DFT results

PBEsol ΔSCF on HSE06 geometries run on La-doped HfO2/SiO2 on Si(001), O atom (bonded to 2 Si at 1.66 to 1.67 Å and 1 La at 2.71 Å; 2.5 Å from the defect's centre; at the SiO2/HfO2 interface nearest the channel's upper face) at an O vacancy with added F (charge +1; at the SiO2/HfO2 interface nearest the channel's upper face) in a stack (remark: atoms' shifts narrowly missed their lab check; one small model of the interface; a final state kept from drawing electrons into an empty level) finished: EB(O 1s, with defect) − EB(O 1s, same atom without defect) = 0.80 eV, ΔEB^initial(O 1s) vs. the same atom without the defect = 0.72 eV, final-state contribution to the O 1s core-level shift relative to the same atom without the defect = 0.08 eV
r2SCAN meta-GGA run on vanadium nitride (P-6m2, hexagonal), Ni_i (remark: not checked against measurements) finished: solution energy of Ni relative to bulk Ni = 7.44 eV
harmonic transition-state theory on rev-vdW-DF2 run on reaction Ir(C2H4)2(acac)* → Ir(CH3C(O)CC(CH3)O)(C2H4)2* + H* on Ir(111) precovered with 6.2 CH3 per nm², 1.61 nm² cell, acac: acetylacetonate (remark: this method missed its lab check on clean surfaces' barriers; may be too fast, as any rise to the separated fragments isn't counted) finished: log10 k_fwd (s⁻¹) at 200 °C = -2.0, log10 k_fwd (s⁻¹) at 300 °C = 0.1, log10 k_fwd (s⁻¹) at 400 °C = 1.7, log10 of the reactive uptake coefficient at 300 °C, excluding site blocking by the layer = -12.3
PBEsol on HSE06 geometries run on 3C-silicon carbide (F-43m, cubic), Mg_Si, 3C polytype, charge 0, spin 1, about C3v symmetry, nucleus: Si with 4 C at 1.84 to 1.89 Å, 1.84 Å from the atom with the most spin, mean of 3 alike (remark: the isotropic part lacks core polarization) finished: ²⁹Si isotropic hyperfine coupling constant = 7.52 MHz, b(²⁹Si) (A∥ = a + 2b) = 0.17 MHz
r2SCAN meta-GGA run on non-crystalline In-Ga oxide of metal composition In:Ga = 1:1, O atom (bonded to 1 In and 2 Ga; 2.65 Å from the defect) at interstitial H (charge -1; as a hydroxyl; nearest metals Ga at 2.3 Å, Ga at 2.6 Å, In at 2.6 Å, In at 2.9 Å and Ga at 3.1 Å) (remark: not checked against measurements; a learned potential made the glass; metals trap two of the electrons, and in HSE06 such forms are almost never as stable as charge +1; includes a lasting rearrangement of the glass; without the cell's charged background, about 0.2 eV higher per unit of positive charge; with the core hole its sign may differ) finished: initial-state chemical shift of the O 1s binding energy from its mean in the defect-free film = 0.26 eV, change in the atom's initial-state O 1s binding energy on introducing the defect = 0.18 eV
r2SCAN meta-GGA run on cobalt aluminide (Pm-3m, cubic), Ar bound to the Al vacancy, Ar adjacent to 8 Co and 6 Al (remark: run without spin, though r2SCAN would give the crystal moments) finished: shortest Ar-Co interatomic distance = 2.55 Å, shortest Ar-Al interatomic distance = 2.87 Å, Ar–vacancy distance (vacancy on the nearest ideal Al site) = 0.00 Å
r2SCAN meta-GGA run on amorphous In-Ga-Zn oxide (In:Ga:Zn = 2:3:1), O atom (bonded to 3 In and 1 Ga; 2.72 Å from the defect) at interstitial H (charge +1; as a hydroxyl; nearest metals Ga at 2.5 Å, Zn at 2.6 Å, Zn at 2.8 Å, In at 2.9 Å and In at 2.9 Å) (remark: such values missed their lab check; a learned potential made the glass) finished: C_Q(¹⁷O) = 0.70 MHz, asymmetry parameter of the nuclear quadrupole interaction = 0.67
transition-state theory with Eckart tunneling on ωB97M-V//ωB97X-D3(BJ) run on the gas-phase protolysis Ti(CH3)2Cp2 + CH3OH → Ti(CH3O)(CH3)Cp2 + CH4 (remark: this method missed its lab check on rates) finished: log10 of the high-pressure-limit rate constant (cm³ molecule⁻¹ s⁻¹) at 100 °C = -26.0, log10 of the high-pressure-limit rate constant (cm³ molecule⁻¹ s⁻¹) at 200 °C = -23.8, log10 of the high-pressure-limit rate constant (cm³ molecule⁻¹ s⁻¹) at 300 °C = -22.3, log10 of the high-pressure-limit rate constant (cm³ molecule⁻¹ s⁻¹) at 400 °C = -21.2